Computed values

crystal & space group & method & result \\
\hline
La3IrSn2 & Pnma & r2SCAN & electric field gradient (EFG) V$_{zz}$ at iridium nuclei 52.0 ×10²¹ V/m²; electric field gradient asymmetry η at the iridium nucleus 0.23; magnitude of the Ir quadrupole coupling constant 1025 MHz; highest zero-field quadrupole resonance frequency of the Ir nuclei 517 MHz \\
tetragonal AuGa$_4$Ti$_5$ & P4/mmm & r2SCAN & electric field gradient (EFG) V$_{zz}$ at gold nuclei -18.1 ×10²¹ V/m²; electric field gradient asymmetry η at the gold nucleus 0.04; magnitude of the Au quadrupole coupling constant 240 MHz; highest zero-field quadrupole resonance frequency of the Au nuclei 120 MHz \\
monoclinic GeHgRbSe$_3$ & C2/m & r2SCAN+rVV10 & electric field gradient (EFG) V$_{zz}$ at mercury nuclei -65.2 ×10²¹ V/m²; electric field gradient asymmetry η at the mercury nucleus 0.22 \\
rhombohedral AuLa$_3$Ni$_8$ & R3m & r2SCAN & electric field gradient (EFG) V$_{zz}$ at gold nuclei -2.33 ×10²¹ V/m²; electric field gradient asymmetry η at the gold nucleus 0.00; magnitude of the Au quadrupole coupling constant 30.8 MHz; highest zero-field quadrupole resonance frequency of the Au nuclei 15.4 MHz \\
tetragonal Ga$_2$InLa$_5$ & I4/mcm & r2SCAN & electric field gradient (EFG) V$_{zz}$ at indium nuclei 1.60 ×10²¹ V/m²; electric field gradient asymmetry η at the indium nucleus 0.00; magnitude of the In quadrupole coupling constant 29.9 MHz; highest zero-field quadrupole resonance frequency of the In nuclei 4.99 MHz; electric field gradient (EFG) V$_{zz}$ at gallium nuclei 2.97 ×10²¹ V/m²; electric field gradient asymmetry η at the gallium nucleus 0.08 \\
monoclinic HgO$_5$TlV & C2/c & r2SCAN & electric field gradient (EFG) V$_{zz}$ at thallium nuclei -32.0 ×10²¹ V/m²; electric field gradient (EFG) V$_{zz}$ at mercury nuclei 37.6 ×10²¹ V/m²; electric field gradient asymmetry η at the mercury nucleus 0.98; magnitude of the Hg quadrupole coupling constant 352 MHz; highest zero-field quadrupole resonance frequency of the Hg nuclei 203 MHz \\
monoclinic Cl$_4$CsCuHg & P2$_1$/m & r2SCAN+rVV10 & electric field gradient (EFG) V$_{zz}$ at cesium nuclei 2.26 ×10²¹ V/m² \\
monoclinic Hg$_2$PuRb$_2$Te$_4$ & C2/m & r2SCAN+rVV10 & electric field gradient (EFG) V$_{zz}$ at mercury nuclei 11.4 ×10²¹ V/m²; electric field gradient asymmetry η at the mercury nucleus 0.68 \\
orthorhombic NbPtRh & Cmcm & r2SCAN & electric field gradient (EFG) V$_{zz}$ at platinum nuclei 9.96 ×10²¹ V/m²; electric field gradient asymmetry η at the platinum nucleus 0.26 \\
orthorhombic Mo$_2$PtRh & Pmm2 & r2SCAN & electric field gradient (EFG) V$_{zz}$ at platinum nuclei 11.2 ×10²¹ V/m²; electric field gradient asymmetry η at the platinum nucleus 0.12 \\
Y2Ni2Au & P4/mbm & r2SCAN & electric field gradient (EFG) V$_{zz}$ at gold nuclei 25.5 ×10²¹ V/m²; electric field gradient asymmetry η at the gold nucleus 0.00; magnitude of the Au quadrupole coupling constant 338 MHz; highest zero-field quadrupole resonance frequency of the Au nuclei 169 MHz \\
hexagonal IrSc$_6$Te$_2$ & P$\bar{6}$2m & r2SCAN & electric field gradient (EFG) V$_{zz}$ at iridium nuclei 29.6 ×10²¹ V/m²; electric field gradient asymmetry η at the iridium nucleus 0.00; magnitude of the Ir quadrupole coupling constant 583 MHz; highest zero-field quadrupole resonance frequency of the Ir nuclei 292 MHz \\
orthorhombic NiPd$_{14}$Pt & Amm2 & r2SCAN & electric field gradient (EFG) V$_{zz}$ at nickel nuclei -1.17 ×10²¹ V/m²; electric field gradient asymmetry η at the nickel nucleus 0.75; magnitude of the Ni quadrupole coupling constant 4.56 MHz; highest zero-field quadrupole resonance frequency of the Ni nuclei 2.49 MHz; electric field gradient (EFG) V$_{zz}$ at platinum nuclei 1.74 ×10²¹ V/m²; electric field gradient asymmetry η at the platinum nucleus 0.77 \\
Pd2IrSe6 & C2/m & r2SCAN+rVV10 & electric field gradient (EFG) V$_{zz}$ at iridium nuclei 12.0 ×10²¹ V/m²; electric field gradient asymmetry η at the iridium nucleus 0.22; magnitude of the Ir quadrupole coupling constant 237 MHz; highest zero-field quadrupole resonance frequency of the Ir nuclei 119 MHz \\
hexagonal BaIr$_3$Si$_2$ & P6/mmm & r2SCAN & electric field gradient (EFG) V$_{zz}$ at iridium nuclei 6.02 ×10²¹ V/m²; electric field gradient asymmetry η at the iridium nucleus 0.44 \\
tetragonal Ni$_2$PtSb & P4/mmm & r2SCAN & electric field gradient (EFG) V$_{zz}$ at platinum nuclei -17.8 ×10²¹ V/m²; electric field gradient asymmetry η at the platinum nucleus 0.01 \\
tetragonal AuGa$_5$Te$_8$ & P$\bar{4}$2m & r2SCAN+rVV10 & electric field gradient (EFG) V$_{zz}$ at gold nuclei -2.28 ×10²¹ V/m²; electric field gradient asymmetry η at the gold nucleus 0.00; magnitude of the Au quadrupole coupling constant 30.1 MHz; highest zero-field quadrupole resonance frequency of the Au nuclei 15.1 MHz \\
orthorhombic AuGdLa$_2$Mg$_3$Pt$_2$ & Amm2 & r2SCAN & electric field gradient (EFG) V$_{zz}$ at platinum nuclei 27.3 ×10²¹ V/m²; electric field gradient asymmetry η at the platinum nucleus 0.28; electric field gradient (EFG) V$_{zz}$ at gold nuclei 7.03 ×10²¹ V/m²; electric field gradient asymmetry η at the gold nucleus 0.22 \\
Pt2RhIn & I-4m2 & r2SCAN & electric field gradient (EFG) V$_{zz}$ at rhodium nuclei 0.64 ×10²¹ V/m² \\
tetragonal Ir$_4$LiSb$_4$Ta$_3$ & I$\bar{4}$2m & r2SCAN & electric field gradient (EFG) V$_{zz}$ at iridium nuclei -3.45 ×10²¹ V/m²; electric field gradient asymmetry η at the iridium nucleus 0.84 \\
tetragonal Fe$_5$Ir$_4$ & I4/mmm & r2SCAN & electric field gradient (EFG) V$_{zz}$ at iridium nuclei -4.34 ×10²¹ V/m²; electric field gradient asymmetry η at the iridium nucleus 0.63; magnitude of the Ir quadrupole coupling constant 85.7 MHz; highest zero-field quadrupole resonance frequency of the Ir nuclei 45.6 MHz \\
monoclinic Au$_2$Cu$_5$Pd$_4$ & C2/m & r2SCAN & electric field gradient (EFG) V$_{zz}$ at gold nuclei -5.24 ×10²¹ V/m²; electric field gradient asymmetry η at the gold nucleus 0.38; magnitude of the Au quadrupole coupling constant 69.3 MHz; highest zero-field quadrupole resonance frequency of the Au nuclei 35.5 MHz \\
tetragonal Cu$_2$Pt$_2$Y & I4/mmm & r2SCAN & electric field gradient (EFG) V$_{zz}$ at platinum nuclei -26.4 ×10²¹ V/m²; electric field gradient asymmetry η at the platinum nucleus 0.00 \\
Cu2Au2Sn & P4/mbm & r2SCAN & electric field gradient (EFG) V$_{zz}$ at gold nuclei 10.2 ×10²¹ V/m²; electric field gradient asymmetry η at the gold nucleus 0.81 \\
monoclinic AsAuS$_4$Tl$_2$ & P2$_1$/m & r2SCAN+rVV10 & electric field gradient (EFG) V$_{zz}$ at gold nuclei -51.0 ×10²¹ V/m²; electric field gradient asymmetry η at the gold nucleus 0.45; magnitude of the Au quadrupole coupling constant 674 MHz; highest zero-field quadrupole resonance frequency of the Au nuclei 348 MHz \\
trigonal AuNb$_2$S$_4$Sn & P$\bar{3}$m1 & r2SCAN & electric field gradient (EFG) V$_{zz}$ at gold nuclei -40.6 ×10²¹ V/m²; electric field gradient asymmetry η at the gold nucleus 0.00; magnitude of the Au quadrupole coupling constant 537 MHz; highest zero-field quadrupole resonance frequency of the Au nuclei 269 MHz \\
Sr2Pd3PtZn4 & P-4m2 & r2SCAN & electric field gradient (EFG) V$_{zz}$ at platinum nuclei 18.7 ×10²¹ V/m²; electric field gradient asymmetry η at the platinum nucleus 0.00 \\
tetragonal CoIrRh$_2$ & I4/mmm & r2SCAN & electric field gradient (EFG) V$_{zz}$ at iridium nuclei -3.24 ×10²¹ V/m²; electric field gradient asymmetry η at the iridium nucleus 0.27; magnitude of the Ir quadrupole coupling constant 63.9 MHz; highest zero-field quadrupole resonance frequency of the Ir nuclei 32.3 MHz \\
orthorhombic HfPt$_2$Sn & Cmcm & r2SCAN & electric field gradient (EFG) V$_{zz}$ at platinum nuclei 17.4 ×10²¹ V/m²; electric field gradient asymmetry η at the platinum nucleus 0.61; electric field gradient (EFG) V$_{zz}$ at hafnium nuclei 19.8 ×10²¹ V/m²; electric field gradient asymmetry η at the hafnium nucleus 0.45; magnitude of the Hf quadrupole coupling constant 1616 MHz; highest zero-field quadrupole resonance frequency of the Hf nuclei 339 MHz \\
tetragonal Au$_3$IrSn$_4$Sr$_2$ & P$\bar{4}$m2 & r2SCAN & electric field gradient (EFG) V$_{zz}$ at iridium nuclei -3.15 ×10²¹ V/m²; electric field gradient asymmetry η at the iridium nucleus 0.00 \\
tetragonal Ir$_4$ScTi$_3$ & P4/mmm & r2SCAN & electric field gradient (EFG) V$_{zz}$ at iridium nuclei 6.11 ×10²¹ V/m²; electric field gradient asymmetry η at the iridium nucleus 0.78 \\
C16H16HgN2O8S2 & P-1 & r2SCAN+rVV10 & electric field gradient (EFG) V$_{zz}$ at nitrogen nuclei -0.30 ×10²¹ V/m²; electric field gradient asymmetry η at the nitrogen nucleus 0.44; magnitude of the N quadrupole coupling constant 0.151 MHz; electric field gradient (EFG) V$_{zz}$ at mercury nuclei -43.8 ×10²¹ V/m²; electric field gradient asymmetry η at the mercury nucleus 0.58 \\